Calculations on a gain peak (mostly the antisymmetric C-H stretch of CH3 bonded to O) in the infrared difference spectrum (after less before, reacting groups only, field normal to the surface, 20 cm-1 line width) of the step O-H* + SiMe3(OMe) → O-SiMe2(OMe)* + CH4 on amorphous SiO<sub>2</sub> surface carrying 4.1 × 10¹⁴ OH/cm² (simulation cell of 1.5 nm²) with r2SCAN+rVV10 (remark: such values missed their lab check in r2SCAN+rVV10; one small patch, and a learned potential made the glass; the product may have lower forms) yield a harmonic wavenumber of 3094 1/cm.
Calculations on the band of the bend of CH bonded to two C and two Mo (mixed with the skeletal bend at CH bonded to two C and two Mo; the 7th highest in wavenumber of 7 such; 3 modes per cell) at the reacting site after the step RuCp2 → Ru(C5H5)* + C5H5* on bare Mo(110) (1.1 nm² cell) with rev-vdW-DF2 (remark: such values missed their lab check in r2SCAN+rVV10; the product may have lower forms) yield an intensity-weighted average harmonic wavenumber of 732 1/cm.
With rev-vdW-DF2, we obtain for the band of the rock of CH3 bonded to Al and Ru (the higher in wavenumber of 2 such; one mode per cell) at the reacting site after the step AlMe3 → AlMe2* + Me* on Ru(0001), with a quarter layer of O in hcp hollows (2×2) (1.0 nm² cell) (remark: such values missed their lab check in r2SCAN+rVV10; the product may have lower forms) a harmonic wavenumber of 599 1/cm.
With PBEsol at r2SCAN's lattice, we obtain for an oxygen-for-phosphorus substitution (O<sub>P</sub>) in ZB InP (charge 0, Td symmetry, local vibrational mode: the only one, 3-fold degenerate, in a phonon gap) (remark: its lab check passed, but had no case like this; may depend on the cell's size and k-points) a harmonic wavenumber of 252 1/cm.
With RPBE at r2SCAN's lattice, we obtain for the strontium–hydrogen complex (Sr<sub>Hf</sub>–H<sub>i</sub>) in HfO<sub>2</sub> [Pca2<sub>1</sub>, orthorhombic] (charge -1, C1 symmetry, local vibrational mode: the highest of 3, mainly a stretch of O-H) (remark: the structure may be metastable in r2SCAN) a harmonic wavenumber of 3486 1/cm.
Calculations on the band of the bend of CH bonded to two C (mixed with the C-C stretch of CH bonded to two C; the 2nd highest in wavenumber of 9 such; one mode per cell) at the reacting site after the step N-H* + SiPh(OMe)3 → N-SiPh(OMe)2* + MeOH on NH<sub>2</sub>/NH-terminated β-Si<sub>3</sub>N<sub>4</sub>(0001) (6.0 NH<sub>2</sub> nm⁻², 6.0 NH nm⁻²) (simulation cell of 1.5 nm²) with PBEsol (remark: such values missed their lab check in r2SCAN+rVV10; the product may have lower forms) yield a harmonic wavenumber of 1413 1/cm.
With r2SCAN+rVV10, we obtain for the band of the bend of CH bonded to two C, Ir and Ru (mixed with the C-C stretch of CH bonded to two C and Ru; wag of CH2 bonded to C and Ir; the highest in wavenumber of 3 such; one mode per cell) at the reacting site after the step Ru(EtCp)2 → C14H17Ru* + H* (Ru(EtCp)2 dissociates at a C-H bond of an ethyl's CH3) on bare Ir(111) (1.0 nm² cell) (remark: such values missed their lab check in r2SCAN+rVV10; the product may have lower forms) a harmonic wavenumber of 1165 1/cm.
Calculations on the band of the bend of SiH bonded to three Si (2 modes per cell) at the reacting site after the step GeH3CH3(g) → GeH2CH3* + H* (at the two atoms of one dimer (bare Si and bare Si)) on pristine Si(001)(2×1) (simulation cell of 2.4 nm²) with r2SCAN+rVV10 (remark: the product may have lower forms) yield an intensity-weighted average harmonic wavenumber of 618 1/cm and a ν̃_harm with H replaced by ²H of 463 1/cm.
With rev-vdW-DF2, we obtain for the band of the symmetric C-H stretch of CH3 bonded to N (one mode per cell) at the reacting site after the step SiMe3(NMe2) → SiMe3* + NMe2* on bare hexagonal La2O3(0001) (1.2 nm² cell) (remark: such values missed their lab check in r2SCAN+rVV10; the product may have lower forms) a harmonic wavenumber of 2825 1/cm.
Calculations on the band of the rock of CH3 bonded to two Rh (2 modes per cell) at the reacting site after the step OMe* → O* + CH3* (earlier: OMe is adsorbed alone) on uncovered (111) face of rhodium (simulation cell of 1.0 nm²) with PBEsol (remark: such values missed their lab check in r2SCAN+rVV10; the product may have lower forms) yield an intensity-weighted average harmonic wavenumber of 643 1/cm.
Calculations on a gain peak (mostly the O-H stretch of OH bonded to Al and In) in the infrared difference spectrum (after less before, reacting groups only, field normal to the surface, 20 cm-1 line width) of the step O-H* + O-AlCl2* → (O)2AlCl* + HCl (earlier: AlCl3 monomer binds at O-H and loses Cl as HCl) on amorphous InGaZnO<sub>4</sub> surface carrying 6.9 × 10¹⁴ OH/cm² (simulation cell of 1.2 nm²) with r2SCAN+rVV10 (remark: such values missed their lab check in r2SCAN+rVV10; one small patch, and a learned potential made the glass; other bonds also changed, which the equation doesn't show; the product may have lower forms) yield a harmonic wavenumber of 3831 1/cm.
Calculations on the band of the antisymmetric C-H stretch of CH3 bonded to C (mixed with the C-H stretch of CH2 bonded to two C; 2 modes per cell) at the reacting site after the step O-H* + Si(nPr)Cl3 → O-Si(nPr)Cl2* + HCl on hydroxylated α-Al<sub>2</sub>O<sub>3</sub>(0001) surface with 15.3 bridging OH groups per nm² (simulation cell of 1.4 nm²) with r2SCAN+rVV10 (remark: such values missed their lab check in r2SCAN+rVV10; the product may have lower forms) yield an intensity-weighted average harmonic wavenumber of 3060 1/cm, an anharmonic vibrational frequency in the Morse approximation of 2931 1/cm and a ν̃_harm with H replaced by ²H of 2266 1/cm.